{"compound": "CCHCHCHCC on Rh(211)", "method": "rev-vdW-DF2", "net charge of the adsorbed species by Bader analysis [e]": -0.82, "work function shift on adsorption at 1 adsorbate per 1.07 nm² [eV]": -0.55, "highest-frequency harmonic mode of the adsorbate [1/cm]": 3057}
{"compound": "Ta(CH3O)3(NH) adsorbed on N-terminated ε-TaN(10-11)", "method": "rev-vdW-DF2", "net charge of the adsorbed species by Bader analysis [e]": -0.53, "work function shift on adsorption at 1 adsorbate per 1.12 nm² [eV]": -0.95, "highest-frequency harmonic mode of the adsorbate [1/cm]": 3267}
{"compound": "Al(CH3)3 adsorbed on the bare GaN(10-10) surface", "system": "coverage 1.01 per nm², intact", "method": "r²SCAN+rVV10", "remark": "partly dissociated, with a bond stretched by over 18%; at best metastable, as a reacted form is lower in r2SCAN+rVV10", "net charge of the adsorbed species by Bader partitioning [e]": 0.30, "adsorption-induced vacuum level shift [eV]": -0.22}
{"compound": "1,2,4-triazole adsorbed on Ru(0001), with a quarter layer of O in hcp hollows (2×2)", "system": "coverage 0.99 per nm², intact", "method": "r²SCAN+rVV10", "net charge of the adsorbed species by Bader partitioning [e]": 0.09, "Φ(with adsorbate) − Φ(without adsorbate) [eV]": -0.54}
{"compound": "adsorbed NH2 on Co/Si-terminated CoSi(100)", "method": "rev-vdW-DF2", "net charge of the adsorbed species by Bader analysis [e]": -0.65, "work function shift on adsorption at 1 adsorbate per 1.17 nm² [eV]": -0.43, "highest-frequency harmonic mode of the adsorbate [1/cm]": 3445}
{"compound": "iPrOH adsorbed on amorphous Si3N4 with 4.3 NH2 and 4.3 NH per nm²", "system": "coverage 0.86 per nm², intact", "method": "r²SCAN+rVV10", "remark": "one small patch, and a learned potential made the glass; the surface is metastable, as it has a lower form", "net charge of the adsorbed species by Bader partitioning [e]": -0.04, "adsorption-induced vacuum level shift [eV]": 0.05}
{"compound": "CH2 adsorbed on Si-terminated ZrSi2(021) (axes c < a < b)", "method": "rev-vdW-DF2", "net charge of the adsorbed species by Bader analysis [e]": -1.10, "work function shift on adsorption at 1 adsorbate per 0.92 nm² [eV]": -0.11, "highest-frequency harmonic mode of the adsorbate [1/cm]": 3052}
{"compound": "SiH2(NEt2)2 adsorbed on bare Mo(110)", "system": "coverage 0.65 per nm², intact", "method": "r²SCAN+rVV10", "remark": "at best metastable, as a reacted form is lower in r2SCAN+rVV10", "net charge of the adsorbed species by Bader partitioning [e]": -0.61, "Φ(with adsorbate) − Φ(without adsorbate) [eV]": -1.16}